Ca8 Cd1 In1 Zn6 (Cmmm) by N12 (remark: doubtful: it includes the strain energy of another functional's geometry) => ΔH_mix relative to Ca4Zn3In (I4/mmm) and Ca4Zn3Cd (I4/mmm) 0.724 meV atom⁻¹